{"formula": "monoclinic ZnGaInO4", "sg": "P2/m", "case": "Hf-vacancy pair (Hf_In–v_Ga), Ga and Zn ordered in rows, charge -1, spin 1/2, on the In site with 6 O at a mean 2.19 Å, about C1 symmetry, nucleus: Zn with 4 O at 1.95 to 2.00 Å, 1.96 Å from the atom with the most spin, the higher in isotropic coupling's size of 2 such", "xc": "DD-PBE0 on HSE06 geometries", "remark": "the sign means little, as η is near 1", "⁶⁷Zn quadrupolar coupling constant CQ [MHz]": 10.1}
{"formula": "wurtzite ZnO", "sg": "P6_3mc", "case": "Mn at the Zn position, charge +2, spin 3/2, about Cs symmetry, nucleus: Zn with 4 O at 1.93 to 2.04 Å, 3.33 Å from the atom with the most spin, mean of 2 alike", "xc": "r²SCAN on HSE06 geometries", "⁶⁷Zn quadrupolar coupling constant CQ [MHz]": 17.3, "N↑ − N↓ in the atom's Voronoi cell [electrons]": 0.010}